Within PBEsol + defect scattering theory, Al3Y (P63/mmc) (remark: not checked against measurements; this defect holds the excess only below a site fraction of about 4e-10 at 400 °C) is found to have a residual resistivity per at.% excess Y in the dilute limit, with Al vacancies as the compensating defect of 152 μΩ cm.
Within HSE06, wurtzite ZnO doped with 41.7% Ca on the cation sites (stress-free, Zn28Ca20O48 SQS supercell, one configuration, monodomain) (remark: not checked against measurements) is found to have a 33 component of the piezoelectric stress tensor e of 1.98 C m⁻², a 31 component of the piezoelectric stress tensor e of -0.57 C m⁻², a 15 component of the piezoelectric stress tensor e of -0.33 C m⁻² and an effective thin-film piezoelectric coefficient e31,f of -2.44 C m⁻².
Within r2SCAN-D4//ωB97X-D3(BJ), gaseous RhF(NH2)⁺ (triplet, cation of: amidofluororhodium) (remark: the singlet is spin-contaminated, so the true gap may differ much; a ground state's spin is unsure) is found to have a singlet–triplet electronic energy gap (E_S − E_T) of 0.12 eV.
A Ga atom (bonded to 4 O; 3.75 Å from the defect) at an O vacancy (charge +2; the missing O was bonded to 3 In and 1 Zn; nearest metals In at 2.2 Å, In at 2.2 Å, In at 2.4 Å, Zn at 2.9 Å and In at 3.6 Å) in amorphous In-Ga-Zn-O (In:Ga:Zn = 2:1:1) was studied in LAK on r2SCAN geometries (remark: such values missed their lab check; a learned potential made the glass; includes a lasting rearrangement of the glass), where its ⁷¹Ga quadrupole coupling constant (C_Q) equals -8.6 MHz.
Within RPBE//rev-vdW-DF2, decomposition of adsorbed Al(CH3)2F to adsorbed Al(CH3)F and adsorbed CH3 on the Mo(111) surface (remark: this method puts whole depositions too far uphill) is found to have a reaction energy for separately adsorbed reactants and products of 0.18 eV.
An O atom (bonded to 2 In and 1 Ga; 3.28 Å from the defect) at an O vacancy (charge 0; the missing O was bonded to 1 In, 1 Ga and 1 Zn; nearest metals Ga at 1.5 Å, Zn at 1.7 Å, In at 2.1 Å, Ga at 2.8 Å and Ga at 3.3 Å) in amorphous InGaZnO4 of low density (5.53 g/cm³) was studied in LAK on r2SCAN geometries (remark: such values missed their lab check; a learned potential made the glass), where its ¹⁷O C_Q equals 4.20 MHz.
Within ωB97X-D3(BJ), gaseous MoO2EtCl⁺ (doublet, cation of: chloro(ethyl)dioxomolybdenum) is found to have a distance from the molybdenum centre to a ligand oxygen atom of 1.646 Å, a distance from the molybdenum centre to a ligand carbon atom of 2.322 Å, an interatomic distance d(Mo-Cl) of 2.209 Å, a C-Mo-Cl bond angle of 113 degrees, a smallest ∠(C–Mo–O) of 105 degrees and a maximum C-Mo-O angle of 106 degrees.
Within scalar-relativistic CCSD(T), an isolated neutral F–I atom pair (zero of energy at infinitely separated atoms, lowest electronic state obtained) (remark: not checked against measurements) is found to have an interaction potential at an internuclear distance of 0.2 Å of 8668.3 eV, an interaction potential at an internuclear distance of 0.25 Å of 5339.2 eV, an interaction potential at an internuclear distance of 0.3 Å of 3527.5 eV, an interaction potential at an internuclear distance of 0.35 Å of 2459.5 eV, an interaction potential at an internuclear distance of 0.4 Å of 1762.7 eV and an interaction potential at an internuclear distance of 0.45 Å of 1276.7 eV.
An O atom (bonded to 1 In and 2 Ga; 3.15 Å from the defect) at interstitial H (charge -1; as a hydroxyl; nearest metals Zn at 2.3 Å, Ga at 2.4 Å, Ga at 2.4 Å, In at 2.8 Å and In at 2.9 Å) in amorphous In-Ga-Zn-O (In:Ga:Zn = 2:2:1) was studied in r2SCAN (remark: not checked against measurements; a learned potential made the glass; it may ionize in a larger cell; metals trap two of the electrons, and in HSE06 such forms are almost never as stable as charge +1; without the cell's charged background, about 0.2 eV higher per unit of positive charge; with the core hole its sign may differ), where its initial-state O 1s core-level shift (CLS) from the mean O binding energy in the defect-free film equals -0.08 eV and its initial-state chemical shift of the O 1s XPS binding energy from the same atom's defect-free value equals -0.05 eV.
polar Pca2₁ HfO2 containing Tm on 12.5% of cation sites together with compensating O-site vacancies on 3.12% of O sites (no applied stress, one SQS realization with cell contents Hf28Tm4O62) was studied in LDA (remark: not checked against measurements), where its a-axis lattice constant equals 5.182 Å, its b-axis lattice parameter equals 5.010 Å and its lattice constant c equals 5.054 Å.
the reaction SiH2CH2CHCH2* → CH2CHCH2* + SiH2* on Si-terminated MnP-type RhSi(011) (axes b < a < c) was studied in rev-vdW-DF2 (remark: not checked against measurements), where its reaction energy for separately adsorbed reactants and products equals 0.09 eV.
The band of the Si-O stretch of O bonded to Mo and Si (mixed with the Mo-O stretch of O bonded to Mo and Si; bend of OH bonded to Si; one mode per cell) at the reacting site after the step O-H* + MoO2Cl2 → O-MoO2Cl* + HCl on (2×1)-reconstructed Si(100) surface with each dimer capped by one OH and one H and all OH on the same side of the row (cell area 1.2 nm²) was studied in PBEsol (remark: the product may have lower forms), where its mean length of the bonds involved in the stretch equals 1.692 Å.
gaseous Ru(dmpd)⁻ (triplet, anion of: (2,4-dimethylpentadienyl)ruthenium) was studied in ωB97X-D3(BJ), where its minimum center–ligand bond length r(Ru–C) equals 2.129 Å and its longest center-to-ligand Ru–C distance equals 2.215 Å.
Within r2SCAN, the Cu adatom on Al-terminated θ-CuAl2(211) (bulk-truncated surface, most stable termination) (remark: this method missed its lab check on pure metals' adatoms; a lower path may exist; this ideal face wouldn't be stable in equilibrium) is found to have a migration energy barrier in the [-111] direction of 1.04 eV and an E_m (⊥ [-111]) of 1.33 eV.
Within r2SCAN+rVV10, Ga_As in monoclinic arsenic(III) telluride (4i Wyckoff site, 6 Te neighbours, mean distance 2.88 Å) is found to have a d_min(Ga–Te), q = 0 of 2.61 Å and an off-centre displacement of the Ga atom at charge 0 of 0.81 Å.
One H2 molecule in SiO2 with an amorphous structure (in the ring of 7 Si and 7 O forming one cell's limiting constriction, whose centre lies 2.27 Å from the nearest atom of the undistorted network, shortest contact 2.11 Å for H···O) was studied in r2SCAN+rVV10 (remark: not checked against measurements; a learned potential made the glass), where its E_TS − E_gas for permeation (TS: highest point of the easiest path through the glass, gas: free-gas reference state) equals 0.32 eV, its migration barrier from the lowest-energy site to the highest saddle point on the most favorable path through the glass equals 0.46 eV and its ZPVE contribution to the permeation energy barrier equals 0.11 eV.
Ni(acac) adsorbed on Al/Ni-terminated NiAl(110) precovered with 12.8 Al per nm² (0.94 nm² cell, acac: acetylacetonate) was studied in optB88-vdW//rev-vdW-DF2 (remark: the same calculation in rev-vdW-DF2 missed its lab check on clean surfaces; an adsorbed state may be short-lived; it binds differently on the clean surface), where its shift in adsorption energy vs. the clean surface (positive if weaker) equals -1.72 eV.
Within r2SCAN+rVV10, a free-standing (001) film of 4 cation layers cut from polar orthorhombic (Pca21) ZrO2 (polar axis c, in-plane lattice relaxed, with areas as cut, bare, faces named by its polarization as cut) (remark: not checked against measurements; the film left that phase as it relaxed, and what it became depends on the search) is found to have a slab energy in excess of the bulk crystal divided by the total area of both surfaces of 1.154 J/m2, a total energy relative to the bulk m-phase (P21/c) of 515.2 meV per cation and a vacuum level (VL) offset of the +P face with respect to the −P face of 0.00 eV.
Within ωB97M-V/SMD//B3LYP-D4, the first transition state in the aqueous cleavage of the Si-H bond of Si(OSiH3)3-H (a cluster model of silicon's native oxide) by acid hydrolysis with H3O⁺ (3 further explicit waters, etchant at 1 mol/L, associative path; at this point: Si-O forms) is found to have a Wiberg index of the scissile Si–H bond to the leaving group of 0.85, an intrinsic atomic orbital (IAO) charge on the Si center of 1.63 e, an IAO-derived partial atomic charge on the H being displaced of -0.19 e and a forming-bond Si–O Wiberg index of 0.22.
(1-ethyl-1,4-cyclohexadiene)(ethylbenzene)ruthenium adsorbed on Cu2O(100) with 5.6 bridging OH per nm² (a model of copper's native oxide) (1.43 nm² cell) was studied in r2SCAN+rVV10 (remark: crowded by its periodic images), where its adsorption-induced dipole moment per cell, positive if its positive end points away from the surface equals 0.31 e Å, its zero-point vibrational energy correction to E_ads equals 0.02 eV and its harmonic adsorption entropy at 250 °C and 1 bar equals -207 J/(mol K).
Mo(CO)6 adsorbed on a full inhibitor layer of HCOOH (bound by HCOOH + OH* → CHO2* + H2O; 4.5 per nm²), less one molecule per cell, on amorphous Al2O3 with 7.2 OH per nm² (1.11 nm² cell, gas at 10 Pa) was studied in transition-state theory on rev-vdW-DF2//r2SCAN+rVV10 (remark: not checked against measurements; one patch of a glass that a learned potential made; the slab has a lower form; with estimated vibrations), where its log10 θ_mol,eq (fractional, non-reactive) at 250 °C equals -8.7.
initially pristine α-MoO3(010) with HF adsorbed at 5.4 nm⁻² (1.29 nm² surface cell) was studied in HSE06//r2SCAN+rVV10 (remark: a rebuilt layer, which a real surface needn't reach; the slab may be too thin), where its ΔE_vac vs. the unmodified surface (referenced to the potential deep in the slab) equals -0.82 eV.
rupture of the silicon–carbon bond of the low-k organosilicate model compound Si(OH)3-CH3 by the OH⁻ anion in an aqueous medium (associative pathway, 3 additional explicit waters, etchant concentration 1 mol/L) was studied in B3LYP-D4/C-PCM (remark: this method missed its lab check), where its G(top) − G(bottom) at 25 °C for the two points that set the ωB97M-V barrier equals 149.1 kJ mol⁻¹.
Within scalar-relativistic MP2, an isolated neutral Nb–Pd atom pair (lowest-energy state found, separate α and β spatial orbitals) (remark: less sure, as one determinant describes the pair poorly; unlike r2SCAN's) is found to have a N_α − N_β at R = 1.1 Å of 1.
ruthenium metal (Ru) (P63/mmc) (compression ∥ [2-1-10], all other σ_ij = 0) was studied in RPBE (remark: past the first instability in r2SCAN), where its compressive load per unit instantaneous area at 14% axial shortening equals 104.7 GPa, its compressive load per unit instantaneous area at 15.3% axial shortening equals 110.7 GPa, its compressive load per unit instantaneous area at 16% axial shortening equals 109.7 GPa, its compressive load per unit instantaneous area at 16.5% axial shortening equals 106.0 GPa, its compressive load per unit instantaneous area at 17% axial shortening equals 101.6 GPa and its compressive load per unit instantaneous area at 18% axial shortening equals 101.9 GPa.
an AbC BcA-stacked parallel SnSe2-on-HfSe2 heterobilayer (sites labeled bottom to top, uppercase for anions and lowercase for cations, strained to the same lattice parameter) was studied in LDA (remark: not checked against measurements), where its total energy relative to the AbC AbC-stacked bilayer equals 27.20 meV per unit cell, its interlayer gap Δz between the interfacial atomic planes equals 2.986 Å, its change in electrostatic potential from the bottom vacuum to the top vacuum equals -128.6 mV, its interlayer shear mode (SM) frequency for rigid layers equals 10.7 1/cm and its wavenumber of the rigid-layer breathing mode equals 28.1 1/cm.
The Cu_Ga-V_As associate in zinc-blende gallium(III) arsenide (ground-state structure at each charge state q) was studied in DD-r2SCAN, where its relaxation volume for q = -1, E_F at the VBM equals -14.8 Å^3, its trace of the relaxation volume tensor for q = -1, E_F at the CBM equals -33.0 Å^3, its (dE_f/dε_∥)_min over orientations, (001) biaxial strain, tension positive, q = -1, E_F = E_VBM equals 49 meV/%, its upper bound over defect orientations of the formation energy change per unit tensile biaxial strain in the (001) plane, charge -1, Fermi level at VBM equals 139 meV/%, its minimum ∂E_form/∂ε over orientations, uniaxial tension along [110] with lateral relaxation, charge state -1, Fermi level at E_v equals 12 meV/% and its maximum strain derivative of the defect formation energy over orientations, uniaxial tension along [110], charge state -1, Fermi level at the VBM equals 113 meV/%.
Within CCSD(T)//ωB97X-D3(BJ), the removal of one hydrogen atom from an isolated SiH2FCl molecule to leave SiHFCl (remark: not checked against measurements) is found to have a bond dissociation energy (BDE) at 0 K of 4.02 eV.
Sr dissolved interstitially in amorphous silicon nitride SiN:H with 20% H (charge state 0, averaged over the lowest-energy site in each cell) was studied in r2SCAN (remark: this method missed its lab check; the glass is a bond-switching model; the guest binds to a flaw of the glass in some cells), where its NN distance around Sr equals 2.45 Å.
the transition state of the gas-phase reaction HfCpCl3 + HOSiH2OSiH2OH → Hf(OSiH2OSiH2OH)CpCl2 + HCl (singlet path; second reactant: a molecular model of a pair of neighbouring silanols; surface modeled: silica) was studied in ωB97X-D3(BJ) (remark: another of the model's groups binds in the highest saddle, which may lie too low), where its imag. freq. (abs. value) equals 74 1/cm, its r_Hf–O (extra reactant–reactant bond) equals 2.33 Å, its Mayer bond order (MBO) of the additional Hf–O bond linking the reactants equals 0.36 and its sum of Hirshfeld charges on the atoms of the first reactant equals 0.05 e.
Ge-H scission by H2O (aq., Ge(SiH3)(OH)2-H cluster for SiGe) (associative reaction in pure water with 3 more waters included explicitly) was studied in ωB97M-V/SMD//B3LYP-D4 (remark: this method missed its lab check), where its ΔE_elec of the reactant complex vs. separated reactants equals -37.7 kJ mol⁻¹, its TS1 electronic energy relative to infinitely separated reactants (Ge-O bond forming, 2 H transfers) equals 45.6 kJ mol⁻¹, its electronic energy of the intermediate adduct with respect to the isolated reactants equals 40.9 kJ mol⁻¹, its E_el(TS2, Ge–H breaking and H transfer) − E_el(separated reactants) equals 101.6 kJ mol⁻¹ and its electronic energy of the post-reaction complex with respect to the separated reactants equals -30.9 kJ mol⁻¹.
Within r2SCAN+rVV10, Al-substituted m-phase Hf0.5Zr0.5O2 (P21/c) with an Al cation fraction of 6.25% and a compensating O-vacancy fraction of 1.56% (epitaxially strained to the (001) plane of the polar phase at -3% biaxial strain, in its own lowest-energy orientation, single Hf15Zr15Al2O63 SQS) is found to have a CN_eff(O) of 3.3 and a mean interatomic distance from O to its bonded neighbors of 2.088 Å.